Computed values

CdGa2Br2Cl2 [C2/m] was studied in r2SCAN+rVV10, where its hole DOS mass m$_{dh}$ equals 4.4 m_e, its hole effective density of states (Nv) at 300 K equals 2.4e+20 per cm³ and its energy offset between the first and second valence bands equals 0.13 eV.
Within DFT-r2SCAN, Ni3Au2Ga2 [R-3m] is found to have a Ga 4p orbital occupancy per atom of 2.5 and a mean energy of the filled gallium 4p states measured from the Fermi level of -4.15 eV.
Within DFT-r2SCAN, the Ti-Ru-Ga compound Ti$_{2}$RuGa$_{2}$ [#127] is found to have an electric field gradient V$_{zz}$ at Ti of -2.21 ×10²¹ V/m², an asymmetry parameter of the electric field gradient at Ti of 0.02, a size of the Ti NMR quadrupolar coupling C$_{Q}$ of 13.2 MHz, a maximum titanium nuclear quadrupole resonance (NQR) frequency of 2.83 MHz, an electric field gradient V$_{zz}$ at Ru of 10.7 ×10²¹ V/m² and an asymmetry parameter of the electric field gradient at Ru of 0.00.
Fr$_{2}$CuAsCl$_{6}$ [#225] was studied in r2SCAN+rVV10, where its energy offset between the first and second valence bands equals 0.37 eV.
Within DFT-r2SCAN, YMnCuGe2 [I-4m2] is found to have a site-projected magnetic moment of Y of 0.03 μ_B, a site-projected magnetic moment of Mn of 3.52 μ_B, a site-projected magnetic moment of Cu of 0.03 μ_B and a site-projected magnetic moment of Ge of -0.05 μ_B.
the Ca-Mg-Au compound Ca$_{3}$Mg$_{2}$Au$_{4}$ [#12] was studied in DFT-r2SCAN, where its lightness (L*) equals 86, its colour parameter a* equals -4, its yellowness (b*) equals 8 and its chroma (C*$_{ab}$) equals 10.
Within DFT-r2SCAN, the Sc-Zr-Al compound Sc$_{14}$ZrAl [#38] is found to have a shortest Sc–Al distance of 2.94 Å, a NN Sc–Sc separation of 3.11 Å and a shortest Sc–Zr distance of 3.12 Å.
W6Mo3Cr [P21/m] was studied in DFT-r2SCAN, where its electric field gradient V$_{zz}$ at Cr equals -0.83 ×10²¹ V/m², its asymmetry parameter of the electric field gradient at Cr equals 0.22, its size of the Cr NMR quadrupolar coupling C$_{Q}$ equals 3.00 MHz and its maximum chromium nuclear quadrupole resonance (NQR) frequency equals 1.51 MHz.